Computed values

BaGe2F6 (C2/c), hole transport by r²SCAN+SOC -> Seebeck coefficient at 600 K (doping 1e+18 per cm³) 708 μV/K, Seebeck coefficient at 600 K (doping 1e+19 per cm³) 509 μV/K, Seebeck coefficient at 600 K (doping 1e+20 per cm³) 313 μV/K, Seebeck coefficient at 600 K (doping 1e+21 per cm³) 129 μV/K
InSnTe (R-3m), electrons by HSE06+SOC -> Seebeck coefficient at 300 K (doping 1e+18 per cm³) -132 μV/K, Seebeck coefficient at 300 K (doping 1e+19 per cm³) -47 μV/K, Seebeck coefficient at 300 K (doping 1e+20 per cm³) -76 μV/K
Fe2ZrO5 (Cmcm), at 300 K by r²SCAN+U -> lattice thermal conductivity (a) 6.4 W/(m K), lattice thermal conductivity (b) 6.0 W/(m K), lattice thermal conductivity (c) 7.8 W/(m K)
TiRh3 (Pm-3m) by r²SCAN -> highest mode slope 2.4 cm-1/GPa, highest mode Gruneisen parameter 2.80, least Gruneisen parameter of modes from 50 cm-1 2.2, bulk modulus 252 GPa